First-principles data

According to vdW-DF-cx, NbSn2 [P6422] has a calculated energy band gap of 0.0 eV. Measurements on NbSn2 (Fddd) find a band gap of 0 eV (a metal, no gap).

According to GGA-PBEsol, MnAu4Se4 [I-42m] (constrained to the Au4MnTe4 lattice) has a magnetization M of 0.4 μ_B/atom.

At the r2SCAN-L level, BiTi2Zr2Sb [I4mm] shows an E_f of -0.5 eV/atom.

According to DFT-LDA, C8H6IN [P-1] has an average electron effective mass of 3.39 m₀.

At the GGA-PBEsol level, Sn2InCu4Sb [Pmm2] shows an atomic volume of 18 Å³/atom.

According to optPBE-vdW, Ga2Mg2O2Se3 [P-3m1] has an E_f of -1.4 eV/atom.

According to HSE06@PBE, GeO [I4/m] has a calculated energy band gap of 2.1 eV.

According to DFT-LDA, B2 PbS has a DOS within ~0.2 eV of EF of 0.402 states/eV per atom and a Fermi-surface average of vF of 5.722 10⁵ m/s.

According to PBEsol+DMFT, ZnCu2CaO4 [Pmmm] has a max. long-lived d moment (PM state) of 0.866 μ_B and a largest instantaneous d-electron local moment of 0.949 μ_B.

At the RPA@r2SCAN level, CoSi2 [Pnnm] shows a relative energy E_rel (reference: I4/mcm structure) of 124.4 meV/atom.

At the PBEsol+DMFT level, Ni4Mn2NbTa [P4/mmm] (+0.5% [001] uniaxial strain) shows a calculated energy band gap of 0.0 eV.

According to HSE, Tl2Ni3Se4 [Fmmm] (+3.6% shear strain between [010] and [100]) has a calculated minimum vertical band gap of 1.077 eV, a strain energy of 0.922 meV/atom and a σ_shear of 0.369 GPa.